Computed values

Task: estimate the r²SCAN result for the complex formed by a H interstitial and a Sc vacancy (H_i–V_Sc) in bixbyite scandium sesquioxide (q = -2, 6-fold coordinated Sc site, host Sc–O bond lengths 2.08–2.16 Å) (remark: such values missed their lab check, which had only other elements).
Answer: initial-state ΔBE(Sc 2p) vs. defect-free crystal (single atom at r = 3.0 Å from defect center) -0.45 eV, initial-state ΔBE(Sc 2p) vs. defect-free crystal (single atom at r = 3.2 Å from defect center) -0.30 eV, scandium 2p initial-state core-level shift (CLS) in binding energy with respect to the pristine crystal, for the one atom with the lower value among 2 inequivalent types 3.3 Å from the center of the defect -0.63 eV, Sc 2p BE(defective) − BE(pristine), initial state only, single atom, higher-valued of 2 kinds of site at 3.3 Å from the defect centre -0.25 eV, scandium 2p initial-state core-level shift (CLS) in binding energy with respect to the pristine crystal, for the one atom with the lower value among 2 inequivalent types 3.5 Å from the center of the defect -0.80 eV and Sc 2p BE(defective) − BE(pristine), initial state only, single atom, higher-valued of 2 kinds of site at 3.5 Å from the defect centre -0.67 eV